First-principles data

Q: What does r2SCAN give for NbWMo6 in P4/mmm?
A: The shear modulus μ is 123 GPa, the E is 320 GPa, the Poisson coefficient is 0.30, the theoretical density is 11.1 g/cm^3, the B is 265 GPa and the A^U is 0.26.